Computed values

AlGaMgO<sub>4</sub> in Cm, Pb<sub>Al</sub> (6-fold site), 1 out of 8 by DFT-PBEsol → substitution energy 7.13 eV
NbS<sub>2</sub>Br<sub>2</sub>, I<sub>Br</sub> in a sheet, 1 out of 12 by WC (remark: doubtful: it includes the strain energy of another functional's geometry) → substitution energy 0.46 eV
Cu<sub>2</sub>CaGeS<sub>4</sub> in I-42m, Cl<sub>S</sub>, 1 out of 16 by DFT (LDA) (remark: doubtful: it includes the strain energy of another functional's geometry) → substitution energy 0.51 eV
AlPd<sub>7</sub>Ge<sub>2</sub> in I4/mmm, Cu<sub>Ge</sub>, 1 out of 6 by PET-OMat-S (machine-learned potential) → substitution energy 1.75 eV